Computed values

CaF2 (calcium fluoride) [P4/mmm, tetragonal] was studied in PW91, where its energy relative to the Pnma structure equals 188.3 meV/atom.
Within PBE, ZrO2 (zirconium dioxide) [C2/m, monoclinic] is found to have an energy relative to the Pnma structure of -73.11 meV/atom.
Within MACE-MPA-0 (machine-learned potential), HfSi (hafnium monosilicide) [Pm-3m, cubic] is found to have an energy relative to the Pnma structure of 521.3 meV/atom.
Within LAK, SrZrO3 (SZO) [P4/mbm, tetragonal] (remark: doubtful: it includes the strain energy of another functional's geometry) is found to have an energy relative to the Pnma structure of 17.49 meV/atom.
Within MS2, GeS (germanium monosulfide) [P63mc, hexagonal] (remark: doubtful: it includes the strain energy of another functional's geometry) is found to have an energy relative to the Pnma structure of 219.9 meV/atom.
Within r2SCAN, CaCo2O4 [Cmcm, orthorhombic] is found to have an energy relative to the Pnma structure of 118.9 meV/atom.
HAlO2 [Pmn21, orthorhombic] was studied in r2SCAN+D3(BJ) (remark: doubtful: it includes the strain energy of another functional's geometry), where its energy relative to the Pnma structure equals 21.67 meV/atom.
LiTaO3 (lithium tantalate) [P4/mbm, tetragonal] was studied in r2SCAN+rVV10 (remark: doubtful: it includes the strain energy of another functional's geometry), where its energy relative to the Pnma structure equals -1.28 meV/atom.
Mg2SiO4 [Fd-3m] was studied in PBE+D3 (remark: doubtful: it includes the strain energy of another functional's geometry), where its energy relative to the Pnma structure equals 54.72 meV/atom.
NiGe (nickel germanide) [F-43m, cubic] was studied in r2SCAN (remark: doubtful: it includes the strain energy of another functional's geometry), where its energy relative to the Pnma structure equals 605.5 meV/atom.
NbP (niobium phosphide) [Fm-3m, cubic] was studied in r2SCAN (remark: doubtful: it includes the strain energy of another functional's geometry), where its energy relative to the Pnma structure equals 258.8 meV/atom.
Within CHGNet 0.3.0 (machine-learned potential), cubic cesium lead tribromide [Pm-3m, cubic] is found to have an energy relative to the Pnma structure of 19.55 meV/atom.
PbF2 (lead(II) fluoride) [Fm-3m, cubic] (started as Aea2) was studied in PBEsol, where its energy relative to the Pnma structure equals -13.63 meV/atom.
WC-type zirconium monotelluride was studied in PBEsol, where its energy relative to the Pnma structure equals -45.09 meV/atom.
CaCl2-type vanadium dioxide [Pnnm, orthorhombic] was studied in MACE-MPA-0 (machine-learned potential), where its energy relative to the Pnma structure equals -30.65 meV/atom.
Within LDA, KTaO3 [Pm-3m] (started as P4/mbm) is found to have an energy relative to the Pnma structure of -299.7 meV/atom.
Within AM05, epsilon-molybdenum(VI) oxide (remark: doubtful: it includes the strain energy of another functional's geometry) is found to have an energy relative to the Pnma structure of 0.11 meV/atom.
vaterite calcium carbonate (Ama2 model) was studied in MACE-MPA-0 (machine-learned potential), where its energy relative to the Pnma structure equals 32.36 meV/atom.
Within PET-MAD-S 1.6+D3(BJ) (machine-learned potential), SrHfO3 (strontium hafnate) [P4/mbm, tetragonal] is found to have an energy relative to the Pnma structure of 14.36 meV/atom.
Within r2SCAN, ZrSi (zirconium monosilicide) [Cmmm, orthorhombic] (remark: doubtful: it includes the strain energy of another functional's geometry) is found to have an energy relative to the Pnma structure of 413.9 meV/atom.
Within LDA, beta-molybdenum digermanide [I4/mmm, tetragonal] (remark: doubtful: it includes the strain energy of another functional's geometry) is found to have an energy relative to the Pnma structure of 29.94 meV/atom.
GeF2 (germanium difluoride) [P212121, orthorhombic] was studied in PBE (remark: doubtful: it includes the strain energy of another functional's geometry), where its energy relative to the Pnma structure equals -11.59 meV/atom.
MnAs (manganese arsenide) [P63/mmc, hexagonal] (started as wurtzite) was studied in PET-OMat-S (machine-learned potential) (remark: not the ground state), where its energy relative to the Pnma structure equals 262.1 meV/atom.
PtGe (platinum monogermanide) [P63/mmc, hexagonal] was studied in WC (remark: doubtful: it includes the strain energy of another functional's geometry), where its energy relative to the Pnma structure equals 45.39 meV/atom.